Calculated properties

r2SCAN+rVV10 gives Ga4GeSb2Se in I-42m a vibrational free energy (50 K) of 28 meV/atom, a vibrational free energy (100 K) of 23 meV/atom, a vibrational free energy (200 K) of 1 meV/atom, a vibrational free energy (298 K) of -32 meV/atom, a vibrational free energy (600 K) of -176 meV/atom and a vibrational free energy (1000 K) of -427 meV/atom.
r2SCAN gives CdO in P3m1 a vibrational free energy (50 K) of 46 meV/atom, a vibrational free energy (100 K) of 42 meV/atom, a vibrational free energy (200 K) of 25 meV/atom, a vibrational free energy (298 K) of -1 meV/atom, a vibrational free energy (600 K) of -121 meV/atom and a vibrational free energy (1000 K) of -337 meV/atom.
r2SCAN+U predicts that alpha-MnMoO4-type CrVO₄ has a vibrational free energy (50 K) of 79 meV/atom, a vibrational free energy (100 K) of 78 meV/atom, a vibrational free energy (200 K) of 71 meV/atom, a vibrational free energy (298 K) of 58 meV/atom, a vibrational free energy (600 K) of -17 meV/atom and a vibrational free energy (1000 K) of -170 meV/atom.
r2SCAN gives Ca₃AlAs₃ in Pnma a vibrational free energy (50 K) of 32 meV/atom, a vibrational free energy (100 K) of 29 meV/atom, a vibrational free energy (200 K) of 11 meV/atom, a vibrational free energy (298 K) of -18 meV/atom, a vibrational free energy (600 K) of -149 meV/atom and a vibrational free energy (1000 K) of -382 meV/atom.
r2SCAN+U predicts that Sr₂Ni(SeO₃)₂Cl₂ in P2₁/c has a vibrational free energy (50 K) of 54 meV/atom, a vibrational free energy (100 K) of 51 meV/atom, a vibrational free energy (200 K) of 37 meV/atom, a vibrational free energy (298 K) of 14 meV/atom, a vibrational free energy (600 K) of -94 meV/atom and a vibrational free energy (1000 K) of -295 meV/atom.
r2SCAN gives Ba6Ga5O in R-3c a vibrational free energy (50 K) of 17 meV/atom, a vibrational free energy (100 K) of 10 meV/atom, a vibrational free energy (200 K) of -21 meV/atom, a vibrational free energy (298 K) of -63 meV/atom, a vibrational free energy (600 K) of -236 meV/atom and a vibrational free energy (1000 K) of -526 meV/atom.
r2SCAN predicts that KCuO₂ in Cmcm has a vibrational free energy (50 K) of 59 meV/atom, a vibrational free energy (100 K) of 57 meV/atom, a vibrational free energy (200 K) of 44 meV/atom, a vibrational free energy (298 K) of 23 meV/atom, a vibrational free energy (600 K) of -78 meV/atom and a vibrational free energy (1000 K) of -269 meV/atom.
r2SCAN gives MgSnN₂ in I-42d a vibrational free energy (50 K) of 73 meV/atom, a vibrational free energy (100 K) of 72 meV/atom, a vibrational free energy (200 K) of 64 meV/atom, a vibrational free energy (298 K) of 50 meV/atom, a vibrational free energy (600 K) of -29 meV/atom and a vibrational free energy (1000 K) of -187 meV/atom.
r2SCAN gives RhAsS in Pca2₁ a vibrational free energy (50 K) of 46 meV/atom, a vibrational free energy (100 K) of 45 meV/atom, a vibrational free energy (200 K) of 34 meV/atom, a vibrational free energy (298 K) of 14 meV/atom, a vibrational free energy (600 K) of -88 meV/atom and a vibrational free energy (1000 K) of -281 meV/atom.
r2SCAN predicts that Y₃Rh₃Ga₈ in Immm has a vibrational free energy (50 K) of 27 meV/atom, a vibrational free energy (100 K) of 23 meV/atom, a vibrational free energy (200 K) of 3 meV/atom, a vibrational free energy (298 K) of -28 meV/atom, a vibrational free energy (600 K) of -169 meV/atom and a vibrational free energy (1000 K) of -414 meV/atom.
r2SCAN+rVV10 gives 4H-PbI₂ a vibrational free energy (50 K) of 9 meV/atom, a vibrational free energy (100 K) of -4 meV/atom, a vibrational free energy (200 K) of -45 meV/atom, a vibrational free energy (298 K) of -99 meV/atom, a vibrational free energy (600 K) of -308 meV/atom and a vibrational free energy (1000 K) of -645 meV/atom.
r2SCAN predicts that SrLa₂O₄ in Pnma has a vibrational free energy (50 K) of 43 meV/atom, a vibrational free energy (100 K) of 40 meV/atom, a vibrational free energy (200 K) of 25 meV/atom, a vibrational free energy (298 K) of 1 meV/atom, a vibrational free energy (600 K) of -115 meV/atom and a vibrational free energy (1000 K) of -326 meV/atom.
r2SCAN+rVV10 gives Nd2(C3H2O6)3·6H2O in R32 a vibrational free energy (50 K) of 177 meV/atom, a vibrational free energy (100 K) of 176 meV/atom, a vibrational free energy (200 K) of 170 meV/atom, a vibrational free energy (298 K) of 159 meV/atom, a vibrational free energy (600 K) of 101 meV/atom and a vibrational free energy (1000 K) of -16 meV/atom.
r2SCAN+rVV10 predicts that MgAl₂Se₄ in I-42m has a vibrational free energy (50 K) of 38 meV/atom, a vibrational free energy (100 K) of 34 meV/atom, a vibrational free energy (200 K) of 17 meV/atom, a vibrational free energy (298 K) of -10 meV/atom, a vibrational free energy (600 K) of -136 meV/atom and a vibrational free energy (1000 K) of -360 meV/atom.
r2SCAN predicts that SrTaO₂N in Cc has a vibrational free energy (50 K) of 60 meV/atom, a vibrational free energy (100 K) of 58 meV/atom, a vibrational free energy (200 K) of 46 meV/atom, a vibrational free energy (298 K) of 26 meV/atom, a vibrational free energy (600 K) of -72 meV/atom and a vibrational free energy (1000 K) of -258 meV/atom.
r2SCAN+U predicts that A-site-ordered spinel LiFeCr₄O₈ has a vibrational free energy (50 K) of 78 meV/atom, a vibrational free energy (100 K) of 77 meV/atom, a vibrational free energy (200 K) of 72 meV/atom, a vibrational free energy (298 K) of 61 meV/atom, a vibrational free energy (600 K) of -7 meV/atom and a vibrational free energy (1000 K) of -151 meV/atom.